DFT results

Compound & Symmetry & Case & Method & Remark & Result \\
\hline
amorphous TiO2 with 4.1 OH per nm² & - & reaction Hf(OiPr)4 → Hf(OiPr)3* + OiPr* (Hf(OiPr)4 = tetraisopropoxohafnium), 1.46 nm² cell & r²SCAN+rVV10 & one patch of a glass that a learned potential made & d$_{TS}$(Hf–O) of the bond formed in the reaction 2.17 Å; d$_{TS}$(O–Ti) of the bond formed in the reaction 1.80 Å; d$_{TS}$(Hf–O) of the bond cleaved in the reaction 2.91 Å; lower limit on the imaginary-mode wavenumber at the TS 29 1/cm \\
hydroxylated monoclinic HfO$_2$(001) with 7.6 bridging OH/nm² & - & reaction O-H* + O-MoO2Cl* → (O)2MoO2* + HCl (later ligand exchange; following O-H* + MoO2Cl2 → O-MoO2Cl* + HCl; the grafted Mo is bonded to two O and one OH of the surface), 1.06 nm² surface cell & ωB97M-V//r²SCAN+rVV10 & r2SCAN+rVV10 missed its lab check on barriers; a lower path may exist; the products lie above the transition state; the saddle covers only part of the step & activation energy 0.57 eV; E$_a$,overall incl. desorption (largest energy increase from any state to a later one) 1.83 eV \\
beta-gallium oxide & No. 12 & pair made of the O self-interstitial and H at an interstitial site, ground-state configuration in each charge state & DD-r²SCAN & the pair may not be bound; the supercell may bias an open shell's anisotropy; not checked against measurements & strain derivative of the defect formation energy, dE_f/dε, for biaxial tension in the (001) plane, q = +2, E$_F$ at the VBM -184 meV/%; linear coefficient of E$_f$(ε) for uniaxial stress in the [100] direction, ε > 0 in tension, charge state +2, ε$_F$ at the VBM -41 meV/% \\
SiO$_2$ on the {0001} faces of 4H-SiC (structural model 3) & - & C dangling bond (backed by three Si) with added F (charge 0; at the interface at the C face (000-1) of 4H-SiC; nearest its centre are C at 0.7 Å, F at 0.7 Å and Si at 2.2 Å) in a stack & PBEsol on HSE06 geometries & atoms' shifts narrowly missed their lab check; one small model of the interface & change in initial-state C 1s binding energy caused by the defect at one atom 0.7 Å from its centre 1.75 eV; defect-induced ΔE$_B$(Si 2p) (initial state, averaged over 2 atoms 2.2 Å from the defect center) -0.01 eV; change in initial-state Si 2p binding energy caused by the defect at one atom 2.3 Å from its centre -0.01 eV; change in initial-state O 1s binding energy caused by the defect at one atom 3.0 Å from its centre -0.13 eV; change in initial-state O 1s binding energy caused by the defect at one atom 3.1 Å from its centre -0.09 eV; change in initial-state C 1s binding energy caused by the defect at one atom 3.1 Å from its centre 0.05 eV \\
gaseous ZrOBr2 & - & name: dibromooxozirconium & ωB97X-D3(BJ) & - & interatomic distance d(Zr-O) 1.717 Å; distance from central Zr to ligand Br 2.521 Å; angle subtended at Zr by two Br atoms 127 degrees; angle between the Zr–Br and Zr–O bonds 115 degrees \\
tetragonal P4mm BaTiO$_3$(001) slab between two Ni-terminated NiAl(001) contacts held at the same potential & - & ferroelectric thickness 17 cation layers, TiO$_2$ terminal planes, CsCl-structure NiAl contacts strained to match the film, ideally abrupt interfaces, one domain, first layer next to the electrode that P points away from & r²SCAN+rVV10 & not checked against measurements & PDOS of cation plane 1 at the Fermi level 0.19 per eV per cation; PDOS of cation plane 2 at the Fermi level 0.0044 per eV per cation; PDOS of cation plane 3 at the Fermi level 0.021 per eV per cation; PDOS of cation plane 4 at the Fermi level 0.00030 per eV per cation; PDOS of cation plane 5 at the Fermi level 0.0072 per eV per cation; PDOS of cation plane 6 at the Fermi level 0.00018 per eV per cation \\
one Zn atom on free-standing monolayer 1T-ZrS2 with one S vacancy in the upper face & - & where it lands from below & r²SCAN+rVV10 & - & electrons lost by Zn according to Bader charge analysis 0.93 e; d$_{min}$(Zn–S) 2.22 Å \\
initially bare Cu(110), after adsorbing 16.7 S per nm² & - & 0.72 nm² cell & r²SCAN+rVV10 & a rebuilt layer, which a real surface needn't reach; this method missed its lab check on level shifts & WF 5.37 eV; ΔΦ relative to the unmodified surface 0.83 eV \\
[Zn(NO$_3$)(OH)(H$_2$O)$_3$](aq) & - & distorted octahedral, singlet, ligand bound by 2 O; ligand, in any protonation state: nitrate & ωB97M-V/SMD//B3LYP-D4 with no outer waters & - & orbital energy of the HOMO -10.168 eV; energy of the lowest unoccupied molecular orbital (which may be diffuse) 0.545 eV; ΔG$_{solv}$ (implicit solvent) -177.0 kJ/mol; dipole moment μ 11.65 D \\
In-Ga-Zn oxide (amorphous, 5:1:6 metal atomic ratio) & - & In atom (bonded to 5 O at 2.08 to 2.29 Å) (the higher in coupling of 2 such), melt-quench model no. 1, without defects & LAK on r²SCAN geometries & such values missed their lab check, which had only other elements; a learned potential made the glass & quadrupole coupling constant C_Q of ¹¹⁵In 329 MHz \\
wurtzite AlN with Sr on 4.17% of the cation sites and Ti on 4.17% of the cation sites & - & stress-free, one quasi-random Al44Sr2Ti2N48 cell & DFT (r2SCAN) & the same calculation in r2SCAN+rVV10 missed its lab check & ε$_{xx}$^∞ (x ⊥ c) 4.48; ε$_∞$,∥ 4.68 \\
Ru(cyclo[CCHCHCHCH]) adsorbed on Al-terminated RuAl(100) & - & - & RPBE//rev-vdW-DF2 & the same calculation in rev-vdW-DF2 missed its lab check & reaction energy of formation from solid ruthenium, gaseous CH$_4$ and gaseous H$_2$ 6.95 eV \\
the gas-phase reaction PdCp(allyl) + H2 → PdCpH + propene & - & - & PBE0-D3(BJ) & not checked against measurements & ΔH(298 K) of reaction 119.3 kJ/mol; reaction entropy at a temperature of 298 K and a pressure of 1 bar 75 J/(mol K) \\
zinc-blende SiGe & - & substitutional Zr on the Si site, an ordered alloy, charge 0, atom: Ge with 4 Si at 2.40 to 2.42 Å, 3.8 Å from the defect & r²SCAN ΔSCF & such values missed their lab check; one k-point can split like atoms by about 0.3 eV & change in germanium 2p binding energy from its perfect-crystal value 0.10 eV; Ge 2p initial-state CLS vs. defect-free bulk 0.13 eV; final-state contribution to the Ge 2p core-level shift relative to the perfect crystal -0.03 eV \\
thermal ALD of molybdenum on Mo(110) with Cp2MoH2 as the precursor, O$_2$ as the first reactant gas and NH$_3$ as the second & - & doses: 10 Pa for 2 s then 100 Pa for 10 s then 100 Pa for 10 s, with 5 s purges & a mean-field microkinetic model on rev-vdW-DF2 (worse than guessing on published processes) & this model missed its lab check; the model has no sink for the precursor's carbon, so any that stays limits growth; saturation is unsure, as dense layers rebuild the surface; self-limited growth, with solid MoO2 favoured & net Mo GPC at 200 °C 1.7 atoms/nm²; net Mo GPC at 300 °C 1.6 atoms/nm² \\
gas-phase dissociative electron attachment e⁻ + CH3C≡CH → C2H + CH3⁻ & - & parent molecule: propyne & r²SCAN-D4//ωB97X-D3(BJ) & not checked against measurements & thermodynamic threshold (T = 0 K) 5.32 eV \\
monoanion [B(OH)$_4$]⁻ in water solution & - & tetrahedral, S = 0 & ωB97M-V/SMD//B3LYP-D4 with 12 explicit outer waters & - & mean IAO-derived total charge carried by the outer-shell waters -0.36 e \\
gaseous Ta(SH)4 & - & name: tetrakis(sulfanyl)tantalum & ωB97M-V//ωB97X-D3(BJ) & not checked against measurements; a ground state's spin is unsure; spin-contaminated & adiabatic electron affinity E$_{ea}$ 1.49 eV; VDE of the anion 1.80 eV \\
CH3C adsorbed on Co/Si-terminated CoSi(100) & - & - & r²SCAN+rVV10//rev-vdW-DF2 & the same calculation in rev-vdW-DF2 missed its lab check; the slab's lower magnetic state isn't used & formation energy referenced to gas-phase CH$_4$ and H$_2$ 1.88 eV \\
C$_2$H$_2$/C49-TiSi$_2$(021) (Si-terminated, a < c < b) & - & - & detailed balance with unit sticking on optB88-vdW//rev-vdW-DF2 & the same calculation in rev-vdW-DF2 missed its lab check on binding energies & lg(k$_{des}$/s⁻¹) at T = 200 °C -6.9; lg(k$_{des}$/s⁻¹) at T = 300 °C -2.7; lg(k$_{des}$/s⁻¹) at T = 400 °C 0.2 \\
H-covered diamond(111) & - & reaction H(g) + H* → H2(g) (abstraction by a radical) at a surface C atom, 0.88 nm² surface cell & RPBE//r²SCAN+rVV10 & r2SCAN+rVV10 missed its lab check on barriers & surface reaction barrier from the adsorbed reactant, E$_{act}$ 0.03 eV; apparent barrier referenced to separated reactants 0.09 eV; reverse barrier from the adsorbed products 0.42 eV; E$_a$,overall incl. desorption (largest energy increase from any state to a later one) 0.09 eV \\
formation of the PH(OH)⁺/H⁻ ion pair in electron collisions with free PH$_2$(OH) molecules & - & - & r²SCAN-D4//ωB97X-D3(BJ) & not checked against measurements & thermodynamic threshold (T = 0 K) 10.96 eV \\
nickel hafnium antimonide (Ni$_2$HfSb) & No. 194 & r2SCAN lattice parameters and atomic positions & hybrid DFT (HSE06) & - & mean Fermi velocity v$_F$ 5.06 ×10⁵ m/s \\
gaseous Rh(NMe2) & - & name: (dimethylamido)rhodium & CCSD(T)//ωB97X-D3(BJ) & not checked against measurements & vertical ionization potential 6.87 eV; EA_v 0.77 eV; adiabatic electron affinity E$_{ea}$ 0.82 eV; VDE of the anion 0.90 eV \\
NH$_2$ adsorbate on NbSi$_2$(10$\bar{1}$2), Si-terminated & - & - & rev-vdW-DF2 & - & sum of net atomic Bader charges over the adsorbate -0.70 e; adsorption-induced work function change at a coverage of one adsorbate per 1.53 nm² -0.42 eV; top harmonic vibrational frequency of the adsorbed species 3460 1/cm \\
F-covered bixbyite In$_2$O$_3$(111) with 3.4 F atoms per nm² & - & reaction In(HCOO)* + F* + HCOOH(g) → In(HCOO)2* + HF(g) at a top In atom (originally bonded to 3 O and 3 F), 1.78 nm² surface cell & HSE06-D3(BJ)//r²SCAN+rVV10 & not checked against measurements; a state may be metastable & ΔE of ligand uptake -0.05 eV \\
hexafluoroacetylacetone (enol) adsorbed on hydroxylated bixbyite Y2O3(111), with 3.1 bridging OH per nm² & - & coverage 0.52 per nm², reacted: split into C5HO2F6 (on Y) and H (on O), 1 O-H bond opened & RPBE-D3//r²SCAN+rVV10 & not checked against measurements; other products may be lower & adsorption energy of the reacted state relative to the gas-phase molecule (negative if exothermic) -2.62 eV \\
an isolated pair of neutral Co and Pd atoms & - & lowest electronic state found, classical scattering by the repulsive part of the potential, Pd striking Co at rest, by laboratory energy & scalar-relativistic r²SCAN & not checked against measurements & stopping cross section due to elastic nuclear collisions at 281 eV 500 eV Å²; stopping cross section due to elastic nuclear collisions at 842 eV 952 eV Å²; stopping cross section due to elastic nuclear collisions at 2806 eV 1780 eV Å²; stopping cross section due to elastic nuclear collisions at 8417 eV 2920 eV Å² \\
formation of CHCHCHC* and adsorbed atomic carbon from CCHCHCHC* on rhodium (111) precovered with O at an areal density of 6.0 at./nm² & - & surface cell area 1.01 nm² & harmonic transition-state theory on RPBE//rev-vdW-DF2 & - & log10(k$_1$/s⁻¹), forward step, T = 200 °C -10.1; log10(k$_1$/s⁻¹), forward step, T = 300 °C -6.1; log10(k$_1$/s⁻¹), forward step, T = 400 °C -3.4; log10 of the backward rate constant in site⁻¹ s⁻¹ at 300 °C and unit coverages 4.8 \\
amorphous InGaZnO$_4$ quenched at 3 K/ps & - & Ga atom (with a share of the trapped electrons; neighbours O at 1.86, 1.88 and 2.18 Å; nearest metal Zn at 2.44 Å; 1.67 Å from the defect) at an O vacancy holding one H (charge -1; as H on metal; the missing O was bonded to 1 In, 1 Ga and 2 Zn; nearest metals Ga at 1.7 Å, Zn at 1.9 Å, In at 2.4 Å, Zn at 2.5 Å and Ga at 3.5 Å) & LAK ΔSCF on r²SCAN geometries & not checked against measurements; a learned potential made the glass; it may ionize in a larger cell; metals trap two of the electrons, and in HSE06 such forms are almost never as stable as charge +1; without the cell's charged background, about 0.2 eV higher per unit of positive charge & Ga 2p core-level shift (CLS) from the mean Ga binding energy in the pristine film -0.93 eV \\
Al(CH$_2$CHCH$_2$)Cl$_2$* → Al(CH$_2$CHCH$_2$)Cl* + Cl* on Al/Ir-terminated IrAl(110) & - & - & harmonic transition-state theory on RPBE//rev-vdW-DF2 & - & log10(k$_1$/s⁻¹), forward step, T = 200 °C 10.4; log10(k$_1$/s⁻¹), forward step, T = 300 °C 10.8; log10(k$_1$/s⁻¹), forward step, T = 400 °C 11.1; log10 of the backward rate constant in site⁻¹ s⁻¹ at 300 °C and unit coverages 10.8; log10 of the reactive sticking coefficient at 300 °C 0.0 \\
ZrO$_2$/SiO$_2$/Si(001) & - & O atom (bonded to 1 Si at 1.64 Å and 1 Zr at 1.96 Å with an angle of 128°; 2.0 Å into the amorphous SiO2 from the SiO2/ZrO2 interface nearest the channel's upper face) in a stack & HSE06 ΔSCF & atoms' shifts narrowly missed their lab check; one small model of the interface & shift in oxygen 1s binding energy from the average for atoms inside the amorphous SiO$_2$ layer atop the channel -0.78 eV \\